Calculated properties

r²SCAN gives Sr2TiVO6 (P4/mmm) an E<sub>form</sub> of -3.24 eV atom⁻¹.
r²SCAN gives RuSe<sub>2</sub>O<sub>6</sub> (P-1) an E<sub>form</sub> of -0.80 eV atom⁻¹.
r²SCAN predicts that Ta2WBC (Cmcm) has an E<sub>form</sub> of -0.56 eV atom⁻¹.
GGA-PBE gives FeKSe<sub>2</sub> (C2/c) an E<sub>form</sub> of -0.75 eV atom⁻¹.
r²SCAN gives CsMg4Sn2 (R-3m) an E<sub>form</sub> of -0.22 eV atom⁻¹.
r2SCAN+rVV10 gives HgB<sub>2</sub>O<sub>3</sub>F (R-3) an E<sub>form</sub> of -2.19 eV atom⁻¹.
r²SCAN gives AuSr<sub>3</sub> (R-3) an E<sub>form</sub> of -0.43 eV atom⁻¹.
r²SCAN gives RhZr<sub>5</sub>Sb<sub>3</sub> (P6<sub>3</sub>/mcm) an E<sub>form</sub> of -0.83 eV atom⁻¹.